DFT results

We ran r2SCAN ΔSCF on r2SCAN+rVV10 geometries on an F atom (bonded to C; one of 6 alike) of intact adsorbed hexafluoroacetylacetone (enol) on hydroxylated monoclinic HfO2(-111), with 2.3 terminal OH, 2.3 bridging OH and 2.3 H2O per nm² (coverage 0.76 per nm²) (remark: its lab check passed, but had no case like this; at best metastable, as a reacted form is lower; a bond of the surface opens) and found that its F 1s binding energy (referenced to the vacuum level of the adsorbate-free surface, calibrated to one measured line) is 692.69 eV.